Computed values

crystal & system & theory & remark & result \\
\hline
SiO$_2$ (amorphous, dried, strained and exposed Si, free OH: 1.4/nm²) & surface O atom (bonded to H and Si; donating an H bond to O; 2.5 Å below the adsorbate-free surface's top heavy atom) beside reacted CF3COOH (split into C2F3O2 (on Si) and H (on O)), surface coverage 0.69 nm⁻² & r2SCAN ΔSCF on r2SCAN+rVV10 geometries & its lab check passed, but had no case like this; one small patch, and a learned potential made the glass; the surface is metastable, as it has a lower form; other products may be lower & core-level O 1s binding energy (from the vacuum level of the adsorbate-free surface, calibrated to one measured line) 537.89 eV; core-level O 1s binding-energy shift (relative to the substrate's own line) -0.28 eV; initial-state part of the O 1s shift (relative to the substrate's own line) -0.43 eV; final-state (screening) part of the O 1s shift (relative to the substrate's own line) 0.15 eV \\
surface-hydroxylated m-HfO$_2$($\bar{1}$11) (2.3 OH_t and 2.3 OH_br per nm²) & O atom (in C9H17HfN2O3; bonded to O and C) of the adsorbed product of the step O-Hf(C5H5)(NMe2)2* + O3 → O-Hf(C5H5)(NMe2)(NMeCH2-OOOH)* (earlier: HfCp(NMe2)3 binds at O-H and loses NMe2 as HNMe2), surface coverage 0.76 nm⁻² & PBEsol ΔSCF on r2SCAN+rVV10 geometries & its lab check passed, but had no case like this; the product may have lower forms; less sure, as electrons probably drifted into a level that the hole pulls down & core-level O 1s binding energy (from the vacuum level of the adsorbate-free surface, calibrated to one measured line) 538.72 eV; core-level O 1s binding-energy shift (relative to the substrate's own line) 3.37 eV \\